Simulation summary

Q: What does DFT-r2SCAN give for Sr3GeN3 [R-3]?
A: The hole effective mass mh* harmonically averaged over directions is 0.944 m0.

Q: What does r2SCAN+D3(BJ) give for a neutral vacancy on the scandium sublattice (site 1 of 2) in ScInGaN3 [P3m1] (36-atom cell, chemical potentials of the pure elements)?
A: The ΔEf is 10.33 eV.

Task: estimate the DFT-r2SCAN result for Cu7BiO12 [Im-3].
Answer: electronic density of states near the Fermi level (within about 0.4 eV) 0.373 states/eV per atom

Q: What does mBEEF give for the (11-20) facet of PtNiF2 [R-3m] (film thickness 8.4 Å)?
A: The largest local magnetic moment (spin contribution) is 1.740 μ_B.

Q: What does r2SCAN+D3(BJ) give for Cd2HgO3 [Cc]?
A: The excess enthalpy over a mechanical mixture of C2/c HgO and C2/c CdO is 28.97 meV/atom.

Task: estimate the DFT-HSE06 result for the (111) surface of L12 TiAl3 [Pm-3m] (6.8 Å film) (remark: doubtful: it includes the strain energy of another functional's geometry).
Answer: surface energy 1.14 J/m^2

Task: estimate the HSE03 result for the (110) facet of α-ZrSi [Pnma] (film thickness 8.3 Å).
Answer: E_vac − EF 3.92 eV

Q: What does DFT-HSE06 give for the (010) facet of In3Se2S2 [C2/m] (film thickness 7.7 Å)?
A: The calculated minimum direct energy gap is 2.749 eV.

Task: estimate the PET-MAD-S 1.6 (machine-learned potential) result for Sr4GaBi [C2/c] (remark: without LO-TO splitting).
Answer: ω_max(Γ) 135 1/cm

Task: estimate the DFT-HSE06 result for neutral krypton at an interstitial site in Mg3Si2 [P4/mbm] (40 atoms/cell).
Answer: electronic density of states near the Fermi level (within about 0.4 eV) 0.244 states/eV per atom

Task: estimate the DFT-r2SCAN result for a (101) surface slab of Sc2O (thickness ~12 Å, La replacing the outermost Sc atoms).
Answer: E_vac − EF 2.48 eV

Q: What does DFT-PBEsol give for a neutral vacancy on the hafnium sublattice (site 2 of 2) in a sheet of Hf2ZrS4Se2 (36 atoms/cell) (remark: doubtful: the moment doesn't fit the electron count, so bands are partly filled on this k-mesh)?
A: The calculated widest DOS gap near the Fermi level EF is 0.868 eV and the calculated energy of the lowest unoccupied state relative to the highest occupied state is 0.000 eV.

Q: What does mTASK give for Zn4SnPbGe2As8 [C2]?
A: The calculated electronic band gap is 0.52 eV.

Q: What does DFT-HSE06 give for AgHg2GaSe4 [I-42m]?
A: The ΔHf is -0.44 eV atom⁻¹.

Task: estimate the DFT-r2SCAN result for LuWO4 [P2/c].
Answer: electronic density of states near the Fermi level (within about 0.4 eV) 0.384 states/eV per atom

Q: What does DFT-HSE06 give for an iridium atom occupying a niobium lattice site in monoclinic LaNbO4 (substituted fraction x = 1/4) (remark: doubtful: the result may have an error that comes from the set-up or the analysis)?
A: The largest local magnetic moment (spin contribution) is 0.973 μ_B.

Task: estimate the HSEsol result for a chlorine atom occupying an oxygen lattice site (site 4 of 4) in Cs2V5O13 [I4mm] (substituted fraction x = 1/26).
Answer: calculated widest DOS gap near the Fermi level EF 2.345 eV, calculated energy of the lowest unoccupied state relative to the highest occupied state 2.345 eV, net magnetic moment of the simulation cell (spin only) 3 μ_B and largest local magnetic moment (spin contribution) 0.757 μ_B

Task: estimate the GAM result for Sc2VFeO6 [P2_1/c] (remark: doubtful: it includes the strain energy of another functional's geometry).
Answer: excess enthalpy over a mechanical mixture of Pnma ScVO3 and Pnma ScFeO3 -0.666 meV/atom

Task: estimate the DFT-r2SCAN result for the (10-10) facet of KCrS2 [P-3m1] (film thickness 12.4 Å).
Answer: net magnetic moment μ 0.75 μ_B/atom

Task: estimate the DFT-r2SCAN result for a germanium atom occupying an arsenic lattice site (site 1 of 3) in ordered AlAs0.6Sb0.4 [R3m] (substituted fraction x = 1/21) (remark: doubtful).
Answer: energy of substitution 1.56 eV

Q: What does r2SCAN+D3(BJ)-ATM give for the (110) surface of CaZnSn [F-43m] (4.7 Å film) (remark: doubtful)?
A: The electronic density of states near the Fermi level (within about 0.2 eV) is 0.378 states/eV per atom.

Q: What does DFT-PBEsol give for the (100) facet of In3PAs2 [I-4m2] (film thickness 8.5 Å)?
A: The EA is 4.05 eV.

Q: What does r2SCAN+SOC give for Nb2PtRh5 [Fmm2] (short dopant–dopant distance) (remark: doubtful: the average over energy may be far from the value at the Fermi level itself, and can even change the other way)?
A: The electronic density of states near the Fermi level (within about 0.4 eV) is 0.570 states/eV per atom.

Task: estimate the DFT-PBEsol result for Hf2Mn3Ge4 [Fmmm].
Answer: net magnetic moment μ 0.54 μ_B/atom